Simulation summary

[PBEsol + spin-orbit coupling] A15 Zr3Au: λ_ep = 0.64, proportion of the total e-ph coupling strength λ carried by the three lowest-lying branches = 11 %, T_c = 3.2 K, superconducting critical temperature T_c (anisotropic calculation) = 3.4 K, Tc (McMillan) = 3.4 K, Allen-Dynes superconducting critical temperature = 3.5 K; vs lab value: superconducting temperature 0.92 K
[r²SCAN + spin-orbit coupling] Cu2S (P43212) (remark: The undoped crystal's own electrons and holes change the coefficient by 10 μV/K or more up to 10¹⁹ per cm³ at 900 K, and the second set's often at heavier doping and lower temperature too. Those values, of which some even have their sign reversed, hang on the gap, and on giving electrons and holes the same relaxation time. r2SCAN usually makes a gap too narrow. HSE06 gives these bands a gap of 1.73 eV): intrinsic Seebeck coefficient at 600 K with DOS scattering = -707 uV/K, intrinsic Seebeck coefficient at 900 K with DOS scattering = -456 uV/K
[r²SCAN+rVV10] InSbS3 (Pnma), at 300 kelvin: lattice thermal conductivity κ_L = 1.4 W m⁻¹ K⁻¹, κ_L (isotopically pure) = 1.4 W m⁻¹ K⁻¹, lattice thermal conductivity κ_L for 100 nm grains = 1.2 W m⁻¹ K⁻¹, lattice thermal diffusivity α_L = 0.87 mm²/s, constant-volume heat capacity = 1.62 MJ/(m³ K), anharmonic phonon linewidth as a percentage of phonon frequency (weighted by heat capacity) = 4.3
[r²SCAN + spin-orbit coupling] SiTeS (P21/c), holes: S at carrier concentration 1e+18 cm⁻³ and T = 900 K = 803 uV/K, S at carrier concentration 1e+19 cm⁻³ and T = 900 K = 604 uV/K, S at carrier concentration 1e+20 cm⁻³ and T = 900 K = 406 uV/K, S at carrier concentration 1e+21 cm⁻³ and T = 900 K = 210 uV/K
[r²SCAN + spin-orbit coupling] HgAs2 (P-3m1), electrons (remark: The undoped crystal's own electrons and holes change the coefficient by 10 μV/K or more up to 10¹⁸ per cm³ at 300 K, up to 10¹⁹ at 600 K and up to 10²⁰ at 900 K, and the second set's often at heavier doping and lower temperature too. Those values hang on the gap, and on giving electrons and holes the same relaxation time. r2SCAN usually makes a gap too narrow. HSE06 gives these bands a gap of 0.26 eV): maximum PF/τ at room temperature with a Seebeck coefficient of at least 100 μV/K in magnitude = 14 ×10¹⁰ W/(m K² s), maximum PF/τ at 600 K with a Seebeck coefficient of at least 100 μV/K in magnitude = 56 ×10¹⁰ W/(m K² s)
[r2SCAN] CoNi7 (P-6m2): square root of the per-axis mean-square displacement (MSD) of Co at 298 K = 0.069 angstrom, square root of the per-axis mean-square displacement (MSD) of Ni at 298 K = 0.071 angstrom
[r2SCAN] YbPdH3 (Pm-3m): average volume per atom = 10.1 Å³ per atom
[HSE06 + spin-orbit coupling] InGaO2 (R-3m), electrons: S at carrier concentration 1e+18 cm⁻³ and T = 900 K = 65 uV/K, S at carrier concentration 1e+19 cm⁻³ and T = 900 K = 53 uV/K, S at carrier concentration 1e+20 cm⁻³ and T = 900 K = -91 uV/K, S at carrier concentration 1e+21 cm⁻³ and T = 900 K = -106 uV/K
[r2SCAN] NaBeAs (P63/mmc): Fröhlich polaron constant α of conduction electrons = 0.877, polaron binding energy for electrons = 27 meV, electron polaron mass = 0.68 m0, dimensionless Fröhlich hole–phonon coupling constant = 0.870, E_b (hole polaron) = 26 meV, polaron mass for holes = 0.66 m0
[r²SCAN+rVV10] Zn(C2NF3)2(AsF6)2 (P21/c): average on-site force constant of Zn = 155 N/m, average on-site force constant of C = 866 N/m, average on-site force constant of As = 837 N/m, average on-site force constant of N = 760 N/m, average on-site force constant of F = 225 N/m
[r2SCAN] Cu2MgIn2S5 (Cm): gravimetric heat capacity at constant volume (298 K) = 0.419 J/g·K
[PBEsol] La2YB10O19 (C2) (remark: signs depend on the cell's orientation): piezoelectric strain tensor component d14 = -3.1 pC/N, piezoelectric strain tensor component d16 = 0.7 pC/N, piezoelectric strain tensor component d21 = -0.2 pC/N, piezoelectric strain tensor component d22 = 1.6 pC/N, piezoelectric strain tensor component d23 = -0.1 pC/N, piezoelectric strain tensor component d25 = -0.1 pC/N
[r2SCAN] SrCu(SeO3)2 (C2/c): heat of formation = -1.44 eV atom⁻¹
[r²SCAN and r²SCAN+rVV10] santite (KB5O6(OH)4·2H2O): n (E ∥ a) = 1.503, refractive index n_b (E ∥ b) = 1.453, refractive index n_c (E ∥ c) = 1.442; vs lab value: refractive index 1.436 (santite, at 589 nm, single value given for orthorhombic crystal)
[r2SCAN] MgZnSnO4 (Imma), at 600 kelvin: κ_L along a = 8.5 W m⁻¹ K⁻¹, phonon thermal conductivity along b = 11 W m⁻¹ K⁻¹, LTC along the c-axis = 7.8 W m⁻¹ K⁻¹
[r²SCAN+rVV10] zinc-blende AlSb: mean CLTE (1000 K) = 5.1 ×10⁻⁶ K⁻¹, mean CLTE (1300 K) = 5.2 ×10⁻⁶ K⁻¹